First-principles data

Task: estimate the r2SCAN result for SnCdCl6 (P312, no. 149).
Answer: conduction-band effective mass 0.33 m_0

Q: What does N12 give for KTlBr2 (R-3m)?
A: The conduction-band effective mass is 0.45 m_0.

Task: estimate the r2SCAN result for Sr2AsI (R-3m, no. 166).
Answer: conduction-band effective mass 0.43 m_0

Task: estimate the PBEsol result for BaBiCuSe3 (Cmcm).
Answer: conduction-band effective mass 0.26 m_0

Q: What does PBEsol give for MoPbO4 (I4_1/amd, no. 141)?
A: The conduction-band effective mass is 0.87 m_0.

Task: estimate the PBEsol result for post-perovskite MgGeO3 (pressurized to 2 GPa).
Answer: conduction-band effective mass 0.29 m_0

Task: estimate the r2SCAN+rVV10 result for PtHf2Zr2Se10 (P3m1, no. 156).
Answer: conduction-band effective mass 0.51 m_0

Task: estimate the PBEsol result for La4SeS3O4 (Cm, no. 8) (pressurized to 2 GPa).
Answer: conduction-band effective mass 0.51 m_0

Q: What does PBEsol give for BiCd2PO6 (Cmc2_1, no. 36)?
A: The conduction-band effective mass is 1.00 m_0.

Task: estimate the PBEsol result for TaGaBa2O6 (Fm-3m, no. 225) (remark: doubtful).
Answer: conduction-band effective mass 1.14 m_0

Q: What does PBEsol give for Zn2Cd3S2Te3 (Imm2, no. 44)?
A: The conduction-band effective mass is 0.08 m_0.

Q: What does HSE06 give for Hg2PdAg2Cl8 (C2/m, no. 12)?
A: The conduction-band effective mass is 1.54 m_0.

Q: What does HSE06 give for stannite InMn2CuSe4 (uniaxial strain ∥ [110]: +0.5%)?
A: The conduction-band effective mass is 0.20 m_0.

Task: estimate the PBEsol+D3(BJ) result for CH4N2Se (P4/nmm).
Answer: conduction-band effective mass 0.78 m_0

Q: What does LDA give for C2F6Hg2O6S2 (P-1, no. 2) (remark: doubtful)?
A: The conduction-band effective mass is 6.26 m_0.

Q: What does mBEEF give for Al2Tl2Se3S (Pm, no. 6)?
A: The conduction-band effective mass is 0.43 m_0.